DFT results

## Fe$_{13}$Ga$_3$ [Pm$\bar{3}$m]
r²SCAN results
magnetization M: 2.08 μB per atom

## Zr$_3$TiGe$_4$O$_{12}$ [Pm]
r²SCAN results
magnetization M: 0.00 μB per atom

## La$_8$P$_4$Se$_3$ [C2/m]
r²SCAN results
magnetization M: 0.00 μB per atom

## CaZnSe$_2$ [Pmn2$_1$]
r²SCAN+rVV10 results
magnetization M: 0.00 μB per atom